Simulation summary

Q: What does transition-state theory on rev-vdW-DF2//r2SCAN+rVV10 give for pentakis(dimethylamido)tantalum adsorbed on a full inhibitor layer of bis(dimethylamino)dimethylsilane (bound by SiMe2(NMe2)2 + H* → SiC4H12N* + C2H7N; 2.1 per nm²), less one molecule per cell, on amorphous SiO2 film surface with an areal OH density of 4.1/nm² (1.45 nm² cell) (remark: not checked against measurements; one patch of a glass that a learned potential made; the reference layer relaxed to a lower form; the slab has a lower form; with estimated vibrations)?
A: The decadic logarithm of the molecular desorption rate constant in s⁻¹ at 150 °C is 11.6.